Simulation summary

With r²SCAN+rVV10, we obtain for Ba3ZrSe5 in P63/mcm a computed band gap of 0.00 eV.
With PBE, we obtain for BaNiMn2O6 in Cmcm, orthorhombic a computed band gap of 1.01 eV.
With DD-RSH-CAM, we obtain for NaAlS2 in R-3m, rhombohedral a computed band gap of 4.29 eV.
With PBE0, we obtain for BaPb2F6 in P-62m, hexagonal a computed band gap of 5.23 eV.
With PBE, we obtain for CaLaMn2Ge2 in P4mm, tetragonal a computed band gap of 0.00 eV.
With r²SCAN+rVV10, we obtain for PH2Cl in Pnma, orthorhombic a computed band gap of 4.01 eV.
Calculations on Rb2TlInH4 in Amm2, orthorhombic with DD-RSH-CAM with spin-orbit coupling yield a computed band gap of 1.36 eV.
With HSE06, we obtain for KCuMoS4 in I-4, tetragonal a computed band gap of 1.90 eV.
Calculations on Fe2CoRhIr2 in P-3m1, trigonal with r2SCAN yield a computed band gap of 0.00 eV.
With HSE06, we obtain for Sr2SbI in P6_3/mmc, hexagonal a computed band gap of 1.81 eV.
With HSE06, we obtain for Pb2PtI6 in P-1, triclinic a computed band gap of 2.50 eV.
Calculations on Rb4Hf3O8 in R-3m, rhombohedral with HSE06 yield a computed band gap of 4.20 eV.